{"compound": "ZnGa₄As₄S", "space_group": "R3m", "method": "SCAN0", "calculated VBM–CBM gap [eV]": 2.24}
{"compound": "InAlPAs", "space_group": "Pmm2", "method": "HSE06", "calculated VBM–CBM gap [eV]": 1.83}
{"compound": "AuAsCO", "space_group": "P2₁/m", "system": "with the lattice vectors of AgAsCO", "method": "r2SCAN+D3(BJ)", "calculated VBM–CBM gap [eV]": 0.77}
{"compound": "HfO2", "space_group": "Pca21", "system": "+2% biaxial strain in the (100) plane", "method": "HSE06", "calculated VBM–CBM gap [eV]": 5.93, "measured": "unstrained HfO2 (phase not stated): band gap 6.0 eV"}
{"compound": "trifluorosilane", "space_group": "Cmc2₁", "system": "external pressure of 4.5 GPa", "method": "r2SCAN+D3(BJ)", "calculated VBM–CBM gap [eV]": 9.08}
{"compound": "CuIn₂AsSe₂", "space_group": "I-4m2", "system": "ε_biax = -3% in the (001) plane", "method": "r²SCAN", "calculated VBM–CBM gap [eV]": 0.00}
{"compound": "InSeO3F", "space_group": "P21/m", "method": "HISS", "calculated VBM–CBM gap [eV]": 5.30}
{"compound": "monoclinic zirconium molybdate", "space_group": "C2/c", "system": "[001] axis strained by -2.25%, remaining dimensions unchanged", "method": "r²SCAN", "calculated VBM–CBM gap [eV]": 3.34}